Computed values

| compound | theory | remark | result |
|---|---|---|---|
| MoO$_{3}$(100) covered by PbS(100) | r2SCAN+rVV10 | - | interface separation energy 0.364 J m⁻²; minimum atom–atom distance between film and substrate 2.74 angstrom; interface dipole (ID) -2.03 eV |
| SnSe(100) (Pnma) covered by Na$_{2}$Se(111) | r2SCAN+rVV10 | - | interface separation energy 0.366 J m⁻²; minimum atom–atom distance between film and substrate 3.06 angstrom; interface dipole (ID) -1.02 eV |
| P42/mnm GeO2(110) on F-43m AlAs(110) | r2SCAN+rVV10 | - | interface separation energy 0.875 J m⁻²; minimum atom–atom distance between film and substrate 1.81 angstrom; interface dipole (ID) 1.74 eV |
| Se(10$\bar{1}$0) covered by NaBr(100) | r2SCAN+rVV10 | - | interface separation energy 0.229 J m⁻²; minimum atom–atom distance between film and substrate 3.19 angstrom; interface dipole (ID) -0.0291 eV |
| GaGeTe(0001) covered by GaAs(111)B | r2SCAN+rVV10 | - | interface separation energy 0.362 J m⁻²; minimum atom–atom distance between film and substrate 2.72 angstrom; interface dipole (ID) 0.895 eV |
| Rh(001)/ZnWO$_{4}$(010) (wolframite type) stack | r2SCAN+rVV10 | this method failed a lab check: a work of adhesion's change between two substrates | work of interfacial separation per unit area 1.25 J m⁻²; adhesion work (no more than twice the surface energy of the metal) 1.25 J m⁻²; wetting angle θ 126 degrees |
| tetragonal ZrO$_{2}$(100) covered by GaP(100) | r2SCAN+rVV10 | - | interface separation energy 1.44 J m⁻²; minimum atom–atom distance between film and substrate 1.89 angstrom; interface dipole (ID) 1.49 eV |
| CdO(100) covered by YP(100) | r2SCAN+rVV10 | this method failed a lab check: work of separation | interface separation energy 1.27 J m⁻² |
| NdBO$_{3}$(101) covered by ZnO(10$\bar{1}$0) | r2SCAN+rVV10 | - | interface separation energy 1.21 J m⁻²; minimum atom–atom distance between film and substrate 1.96 angstrom; interface dipole (ID) 0.619 eV |
| I41/amd TiO2(101) on Pnma SrCO3(001) | r2SCAN+rVV10 | - | interface separation energy 0.787 J m⁻²; minimum atom–atom distance between film and substrate 2.06 angstrom; interface dipole (ID) 2.10 eV |
| F-43m ScAuSn(100) on Fm-3m MgO(100) | r2SCAN+rVV10 | - | interface separation energy 0.551 J m⁻²; minimum atom–atom distance between film and substrate 2.45 angstrom; interface dipole (ID) 0.951 eV |
| TiIr$_{3}$(100) covered by Ir(100), lattice match 2 | r2SCAN+rVV10 | - | interface separation energy 7.66 J m⁻²; minimum atom–atom distance between film and substrate 2.72 angstrom; work function of Ir minus that of TiIr$_{3}$ 0.557 eV |
| hexagonal GaN(11$\bar{2}$0) covered by Tc(10$\bar{1}$1) | r2SCAN+rVV10 | this method failed a lab check: work of separation | interface separation energy 3.16 J m⁻² |
| 4H SiC(10-10) on I41/amd GdVO4(110) | r2SCAN+rVV10 | - | interface separation energy 1.36 J m⁻²; minimum atom–atom distance between film and substrate 1.62 angstrom; interface dipole (ID) 0.193 eV |
| rhombohedral CuAlO$_{2}$(11$\bar{2}$0) covered by Hf(10$\bar{1}$1) | r2SCAN+rVV10 | this method failed a lab check: work of separation | interface separation energy 2.88 J m⁻² |
| NaCl(100) covered by YGe(001) | r2SCAN+rVV10 | this method failed a lab check: work of separation | interface separation energy 0.386 J m⁻² |
| NdSb(100) covered by Pt(100) | r2SCAN+rVV10 | - | interface separation energy 3.11 J m⁻²; minimum atom–atom distance between film and substrate 2.60 angstrom; work function of Pt minus that of NdSb 1.82 eV |
| Sm$_{2}$O$_{2}$Se(01$\bar{1}$1) covered by LiBr(100) | r2SCAN+rVV10 | - | interface separation energy 0.796 J m⁻²; minimum atom–atom distance between film and substrate 1.90 angstrom; interface dipole (ID) 0.497 eV |
| P4/mmm MnIr(112) on R-3c LaAlO3(11-20) | r2SCAN+rVV10 | this method failed a lab check: work of separation | interface separation energy 2.01 J m⁻² |
| ZnSe(110) covered by ScAlN$_{2}$(110) [wurtzite (10-10)] | r2SCAN+rVV10 | - | interface separation energy 0.995 J m⁻²; minimum atom–atom distance between film and substrate 1.95 angstrom; interface dipole (ID) -1.34 eV |
| GaAs(100) covered by NaCl(100) | r2SCAN+rVV10 | - | interface separation energy 0.407 J m⁻²; minimum atom–atom distance between film and substrate 2.99 angstrom; interface dipole (ID) -0.837 eV |
| tetragonal YSi$_{2}$(103) covered by PtSi(101) | r2SCAN+rVV10 | - | interface separation energy 2.26 J m⁻²; minimum atom–atom distance between film and substrate 2.27 angstrom; work function of PtSi minus that of YSi$_{2}$ 0.714 eV |
| InN(11$\bar{2}$0) covered by rhombohedral MoS$_{2}$(0001) | r2SCAN+rVV10 | - | interface separation energy 0.448 J m⁻²; minimum atom–atom distance between film and substrate 2.96 angstrom; interface dipole (ID) -0.267 eV |
| LiZn(100) covered by LaS(100) | r2SCAN+rVV10 | - | interface separation energy 1.27 J m⁻²; minimum atom–atom distance between film and substrate 2.42 angstrom; work function of LaS minus that of LiZn -1.38 eV |